Computed values

F substituting for O (site 3 of 3) in Mg4ZnO5 [R-3m] (1 in 20) was studied in r2SCAN0 (remark: doubtful), where its total spin moment per cell equals 0.500 μ_B and its maximum site-projected spin moment equals 0.049 μ_B.

Within DFT-PBEsol, a neutral interstitial Li atom in BiScAl2O6 [R3] (40-atom host supercell) (remark: doubtful) is found to have a total spin moment per cell of 0.358 μ_B and a maximum site-projected spin moment of 0.023 μ_B.

An Ag-for-Cd substitution (3-fold site) in KCd4P3 [R-3m] (25% Ag doping, -3% biaxial strain in the (0001) plane) was studied in PBE+D3(BJ) (remark: doubtful), where its total spin moment per cell equals 0.284 μ_B and its maximum site-projected spin moment equals 0.154 μ_B.

Within DFT-PBE, Cu substituting for Zn in Mg2ZnO3 [P-6m2] (1 in 6) is found to have a total spin moment per cell of 1 μ_B and a maximum site-projected spin moment of 0.563 μ_B.

Within DFT-PBEsol, Cd substituting for Ga (site 1 of 3) in InGaN2 [Cm] (11.1% Cd) (remark: doubtful: the moment doesn't fit the electron count, so bands are partly filled on this k-mesh) is found to have a total spin moment per cell of 0.553 μ_B and a maximum site-projected spin moment of 0.114 μ_B.

A Hf-for-Sc substitution in ScAlO3 perovskite [Pnma] (dopant: Hf, 25%) was studied in DFT-r2SCAN (remark: doubtful), where its total spin moment per cell equals 0.999 μ_B.

A neutral native Rb interstitial in RbLuOS [R3m] (28-atom host supercell) was studied in DFT-PBEsol, where its total spin moment per cell equals 0.926 μ_B and its maximum site-projected spin moment equals 0.047 μ_B.

Within DFT-PBE, a P-for-O substitution (next to 1 Nb and 1 Ta) in TaNbO5 [P2_1/m] (1/20 substitution) is found to have a total spin moment per cell of 1 μ_B and a maximum site-projected spin moment of 0.402 μ_B.